{"compound": "Si(nPr)Cl3 adsorbed on amorphous SiO2 with 2.1 OSiMe3 and 2.1 OH per nm²", "system": "coverage 0.69 per nm², intact", "method": "r2SCAN+rVV10", "remark": "distant slab atoms move, so it may depend on the cell's size; one small patch, and a learned potential made the glass; the surface is metastable, as it has a lower form", "closest-contact distance between adsorbate Cl and surface Si atoms not bonded to each other [Å]": 3.65}
{"compound": "O_Se in freestanding 1L WSe2 (2H phase, biaxial strain ε = +2%)", "method": "r2SCAN+rVV10", "remark": "not checked against measurements", "formation energy for charge state q = 0, with μ_Se from solid Se and the other species referenced to O2 gas [eV]": -1.43}
{"compound": "γ-InSe", "system": "Se-site H, at the 3a Wyckoff position with 3 In nearest neighbours, average distance 2.65 Å", "method": "G0W0@r2SCAN + r2SCAN+rVV10 relaxation energies", "remark": "not converged with the cell's size; not checked against measurements", "transition level ε(1+/1−) measured from the VBM [eV]": 0.85}
{"compound": "hcp Ru (20-21)[1-210] symmetrical tilt grain boundary containing C", "system": "interstitial solute, areal density 1.39 nm⁻²", "method": "r2SCAN + Landauer transport", "remark": "this method missed its lab check on pure metals' clean boundaries; may not be converged", "added area-specific resistance vs. the undoped boundary [fΩ m²]": -0.034, "resistance–area product (RA) [fΩ m²]": 0.432, "1 − T̄ (T̄ = mean electron transmission probability) [%]": 39.4, "specific Landauer conductance (per unit area) [×10¹⁵ S/m²]": 0.9108}
{"compound": "gaseous AlH3(NHMe2)", "system": "name: (dimethylamine)trihydridoaluminium", "method": "ωB97M-V//ωB97X-D3(BJ)", "H 1s component of the MO emptied upon vertical ionization [%]": 70, "Al 3p component of the MO emptied upon vertical ionization [%]": 26, "hole-orbital weight outside the occupied free-atom shells (vertical ionization) [%]": 4, "r_rms (ionized orbital, vertical ionization) [Å]": 1.7}
{"compound": "wurtzite-type AlN with yttrium substituted on 16.7% of the cation sites", "system": "ε = 0% (biaxial), (0001) film, Al40Y8N48 SQS supercell, collective wurtzite-to-wurtzite inversion via the layered-hexagonal geometry", "method": "LDA", "ferroelectric polarization P_s along c, half of the total reversal 2P_s [μC/cm²]": 120.7}
{"compound": "Cu-Al compound Cu3Al", "space_group": "Pmmn", "system": "0.2 at.% Al excess, a < b", "method": "PBEsol + dilute-defect thermodynamics", "remark": "the same calculation in r2SCAN missed its lab check on diffusion in compounds; a lower path may exist", "total effective activation energy Q_b for diffusion parallel to the b axis by the Al antisite/vacancy defect pair at 300 °C, sum of formation and migration terms [eV]": 1.70, "effective diffusion activation energy parallel to b at 300 °C, divacancy mechanism, including formation and migration terms [eV]": 3.69}
{"compound": "bare anatase TiO2(101)", "system": "ordered monolayer of the thiol C12H10S (R-SH → RS* + H*, R = biphenyl-4-yl, H* on a surface anion)", "method": "optB88-vdW on rev-vdW-DF2 geometries", "remark": "this kind of calculation missed its lab check; at one density or more, protons moved, so the layer isn't quite the equation's product", "most favourable monolayer density in terms of energy per molecule (of 2.58, 3.45 and 5.17) [molecules/nm²]": 2.58}